DFT results

r²SCAN gives Rh1 Si1 Zr4 in No. 97 a colour CIELAB (L*) of 80, a colour CIELAB (a*) of 4, a colour CIELAB (b*) of 4 and a colour CIELAB (C*) of 6. r²SCAN predicts that Cu1 Hf1 Ni1 Rh1 in No. 47 has a mean interband ε2 from 800 to 2500 nm of 15. r²SCAN predicts that Rh2CuSn4 in R-3m (remark: metallic, and in good metals electrons carry most of the heat) has a bulk over shear modulus of 2.84, a longitudinal sound speed of 4.27 km/s, a transverse sound speed of 2.09 km/s, a mean sound speed of 2.35 km/s, a Debye temperature of 257 K and a minimum lattice thermal conductivity of 0.64 W/(m K). r2SCAN shifted to the HSE06 gap gives C2 K1 La1 O6 in No. 15 an onset of direct absorption at 1 per μm of 6.48 eV, a computed onset above band gap of 0.27 eV, an onset of direct absorption at 10 per μm of 6.80 eV, a direct absorption at 589 nm of 0.00 per μm and an efficiency of an ideal solar cell 0.5 μm thick by direct absorption of 0.0 %. r2SCAN+rVV10 predicts that C12H7BrN2O2S in No. 2 has an elastic constant (C24) of -0.9 GPa, an elastic constant (C25) of -0.7 GPa, an elastic constant (C26) of -0.6 GPa, an elastic constant (C34) of -0.8 GPa, an elastic constant (C35) of 4.0 GPa and an elastic constant (C36) of -1.9 GPa. r²SCAN gives Ca3 Ge4 Rh2 in No. 12 a shear modulus of 37.9 GPa, a Young's modulus of 97.0 GPa, a Poisson ratio of 0.28, a density of 5.51 g/cm³, a hydrostatic bulk modulus of 72.5 GPa and a universal anisotropy index of 0.90. r²SCAN predicts that Co3 Cr1 Mn4 in No. 123 has a resistivity times mean free path along worst axis of 27.1 ×10⁻¹⁶ Ω m² and a spin polarisation of current of 66 %. r²SCAN predicts that YNi3Sn2 in P-62m has a width of hyperbolic range of 0.00 eV and a mean interband ε2 from 800 to 2500 nm of 42. r2SCAN+U+rVV10 predicts that FeSb(PO4)2 in P21/m has a field gradient Vzz (Fe) of 9.59 ×10²¹ V/m², a field gradient's asymmetry (Fe) of 0.88, a field gradient Vzz (Sb) of -33.7 ×10²¹ V/m², a field gradient's asymmetry (Sb) of 0.26, a quadrupole coupling size (Sb) of 442 MHz and a highest NQR line (Sb) of 131 MHz. r²SCAN predicts that HfTiMn2 in Fm-3m has a wavelength (dip in reflectance) of 630 nm and a reflectance (dip in reflectance) of 34 %. r²SCAN predicts that P1 Pd1 Pt1 in No. 62 has an absorption of a small sphere in water (400 to 700 nm) of 15 μm²/μm³ and an absorption of a small sphere in water (700 to 1350 nm) of 4.6 μm²/μm³. r²SCAN gives Ba3 Mg1 O9 Tc2 in No. 164 a mean Bader charge (Ba) of 1.59 e, a mean Bader charge (Mg) of 1.77 e, a mean Bader charge (Tc) of 2.28 e and a mean Bader charge (O) of -1.23 e.